Compound; Space group; Method; Remark; Energy of mixing ΔE_mix (reference states: PtTe2 and HfTe2, both in space group P-3m1) [meV/atom]
PtHfTe4; C2/m; DFT (LDA); doubtful: the cell and its end members may not have kept one structure; 122.8